Computed values

formula; symmetry; case; theory; mean NN distance [angstrom]; distance between the top and bottom atomic planes of the slab [angstrom]; minimum nearest-neighbour distance [angstrom]
MnP-type PdSi; Pnma; (001) surface, 6.0 Å film; LDA; 2.392; 4.855; 2.390
PdPtSi2; Pmc2_1; (010)-oriented surface, 6.0 Å film; PBEsol; 2.375; 4.702; 2.344
ordered W0.5Mo0.5; Cmmm; (010)-oriented surface, 13.5 Å film; PBE; 2.695; 11.06; 2.665
Al3GaInAs5; R3m; (11-20)-oriented surface, 6.2 Å film; PBE; 2.487; 4.933; 2.447